Simulation summary

Calculations on an O atom (bonded to 2 In and 1 Ga; 2.73 Å from the defect) at an O vacancy with one H 3.5 Å away (charge -1; as H on metal; the missing O was bonded to 2 In and 1 Ga; the metals nearest to the vacant site are In at 1.7 Å, In at 1.8 Å, In at 2.1 Å, In at 3.0 Å and In at 3.6 Å) in amorphous InGaZnO_x (In/Ga/Zn molar ratio 4/1/1) with r2SCAN (remark: not checked against measurements; a learned potential made the glass; it may ionize in a larger cell; metals trap two of the electrons, and in HSE06 such forms are almost never as stable as charge +1; without the cell's charged background, about 0.2 eV higher per unit of positive charge; with the core hole its sign may differ) yield an initial-state O 1s binding-energy shift (relative to its element's mean in the defect-free film) of -0.09 eV and an initial-state O 1s binding-energy shift (relative to the same atom without the defect) of 0.20 eV.
Calculations on the iron-cadmium pair (Fe(Ga)–Cd(Ga)) in gallium nitride (GaN) (charge 0, spin 2, about C1 symmetry, nucleus: Fe with 4 N at 1.85 to 1.96 Å, part of the defect and with the most spin) with r²SCAN on HSE06 geometries (remark: transition-metal guests' couplings missed their lab check; the orbital term is left out, and may be large) yield an isotropic ⁵⁷Fe hyperfine coupling a of -10.4 MHz and an axial ⁵⁷Fe hyperfine coupling b (A∥ = a + 2b) of 2.32 MHz.
With DD-r²SCAN, we obtain for hydrogen at an interstitial site (Hᵢ) in gallium phosphide (GaP) (net magnetization 1 μB (q = 0), 0 μB (q = -1), metastable geometry for q = -1) (remark: one charge is never the lowest (negative U); such values missed their lab check) an emission width at 0 K (electron capture at charge 0) of 0.17 eV and an emission width at 0 K (hole capture at charge -1) of 0.18 eV.
Calculations on the HBr adsorbate on a Si/Ti-terminated (131) slab of C54-type TiSi₂ (bulk axes a < b < c) with rev-vdW-DF2 (remark: this method missed its lab check on binding energies; some starts fell apart, so it may be short-lived) yield a harmonic free energy of adsorption at 10 Pa (200 °C) of 0.35 eV, a harmonic free energy of adsorption at 10 Pa (300 °C) of 0.56 eV and a harmonic free energy of adsorption at 10 Pa (400 °C) of 0.76 eV.
With r2SCAN, we obtain for Al on Si's site next to a vacancy of N in β-Si3N4 (P63/m) (on the N site with 3 Si neighbours at a mean 1.74 Å, net spin 1 μB at charge -1 and 0 μB at charge -2) (remark: the pair isn't bound at some charges; such values missed their lab check) a relaxation energy (charge -1, from the geometry of charge -2) of 0.86 eV, a Huang Rhys factor (charge -1, from the geometry of charge -2) of 15, an effective phonon energy (charge -1, along the -1/-2 configuration coordinate) of 49 meV, a relaxation energy (charge -2, from the geometry of charge -1) of 0.89 eV, a Huang Rhys factor (charge -2, from the geometry of charge -1) of 14 and an effective phonon energy (charge -2, along the -1/-2 configuration coordinate) of 53 meV.
With DD-PBE0, we obtain for F occupying the oxygen site in a-InGaZnO₄ cooled from the melt at 270 K/ps (oxygen site, original nearest neighbors: Zn 1.93 Å, In 2.06 Å, In 2.13 Å) (remark: a learned potential made the glass; not checked against measurements; one site in one model) a Fermi level, counted upwards from the conduction band minimum, at which the ion takes two electrons and parts into a neutral O vacancy and a distant ion (charge +1) of 0.40 eV.
Calculations on the reaction RhCl₃* + H* → RhCl₂* + HCl* on Rh(111) precovered with 11.9 H per nm² (surface cell area 1.01 nm²) with optB88-vdW//rev-vdW-DF2 (remark: the same calculation in rev-vdW-DF2 missed its lab check on clean surfaces' barriers; the barrier may be too high, as the path starts above the reactants' lowest state; the barrier may be too low, as DFT didn't follow the whole path; DFT didn't follow the whole path) yield an activation barrier from the separately adsorbed reactants of 1.63 eV.
Calculations on the etch step (*Ge)GeHCl2 → *GeH + GeCl2(g) (GeCl2 leaving) on H-terminated Ge(111) (one H per surface Ge atom) (1.25 nm² surface cell) with r²SCAN+rVV10 (remark: this method missed its lab check on desorption) yield a reaction energy (to the separated products) of 1.15 eV.
Calculations on polar orthorhombic (Pca21) ZrO2 with Ga on 12.5% of the cation sites and compensating vacancies on 3.12% of the O sites ((111) film at +2% biaxial strain, one quasi-random Zr28Ga4O62 cell, uniform polarization reversal through the tetragonal structure) with HSE06 on r²SCAN+rVV10 geometries (remark: not checked against measurements; the polar phase is strongly distorted; the tetragonal structure is distorted; the reversed state isn't stable) yield a barrier to reach the tetragonal phase of 3.6 meV per formula unit.
With rev-vdW-DF2, we obtain for the surface dissociation step Hf(NH₂)Br₄* + * → Hf(NH₂)Br₃* + Br* on Hf/N-terminated HfN(100) a Hf-Br distance in the transition state (breaking bond) of 3.43 Å, a magnitude of the transition state's imaginary frequency (rigid slab) of 29 cm-1, a net Bader charge on the adsorbate in the transition state of -1.26 e and a zero-point correction to the forward barrier of -0.01 eV.
Calculations on fluorine atoms randomly occupying copper lattice sites in CuAl intermetallic (C2/m, No. 12) (12% of Cu sites, equivalent to 6.0 per 100 total lattice sites) with r²SCAN on PBEsol geometries (remark: many defects may have changed form on relaxing) yield a density of states at the Fermi level of 0.21 states/(eV atom).
Calculations on Nb impurity at the (10-13) symmetric tilt boundary with [1-210] tilt axis in hexagonal close-packed Ru (0.67 nm² per solute atom) with PBEsol (remark: the same calculation in r2SCAN missed its lab check) yield a segregation energy from a substitutional site in bulk Ru (negative if bound) (most stable site) of -0.60 eV.